DFT results

The band of the Si-O stretch of OH bonded to Si (mixed with the bend of OH bonded to Si; motion of the slab's own bonds; the highest in wavenumber of 3 such; one mode per cell) at the reacting site after the step (O)2Hf(NEtMe)2* + H2O → (O)2Hf(NEtMe)(OH)* + HNEtMe (earlier: Hf(NEtMe)4 binds at O-H and loses NEtMe as HNEtMe, then the grafted group loses NEtMe as HNEtMe to another O-H) on a-SiO2 (4.1 OH/nm²) (1.5 nm² cell) was studied in DFT-PBEsol (remark: not checked against measurements; one small patch, and a learned potential made the glass; the product may have lower forms; rough, from few k-points), where its IR intensity per cell summed over both in-plane directions equals 1.4 km/mol.